First-principles data

compound	case	theory	remark	⁷¹Ga quadrupolar coupling constant C_Q [MHz]
a-InGaZnO₄ at a low density of 5.53 g/cm³	Ga atom (bonded to 4 O; to 5 O without the defect; 3.59 Å from the defect) at interstitial H (charge -1; as H on metal; nearest metals In at 1.9 Å, In at 2.3 Å, Ga at 3.2 Å, In at 3.2 Å and In at 3.3 Å)	LAK on r2SCAN geometries	such values missed their lab check; a learned potential made the glass; usually not the lowest form at this charge	17.1